## W2Re2S4TeSe3 (Pm)
PBE+D3(BJ) results
shortest Re–neighbor distance in the first coordination shell: 2.362 Å
maximum first-shell bond length around rhenium: 2.951 Å

## MoReTe4 (Cm)
PBE+D3(BJ) results
shortest Re–neighbor distance in the first coordination shell: 2.654 Å
maximum first-shell bond length around rhenium: 3.389 Å

## ReMoO5 (Cc, #9)
PBE results
shortest Re–neighbor distance in the first coordination shell: 1.843 Å
maximum first-shell bond length around rhenium: 2.065 Å

## ordered MoReS2.5Se1.5 (Pm, #6)
PBE+D3(BJ) results
shortest Re–neighbor distance in the first coordination shell: 2.365 Å
maximum first-shell bond length around rhenium: 2.539 Å

## Zr2NbV2Re (C2/m, #12)
PBEsol results
shortest Re–neighbor distance in the first coordination shell: 2.600 Å
maximum first-shell bond length around rhenium: 2.627 Å

## PtReS4 (P2/m, #10)
rev-vdW-DF2 results
shortest Re–neighbor distance in the first coordination shell: 2.384 Å
maximum first-shell bond length around rhenium: 2.403 Å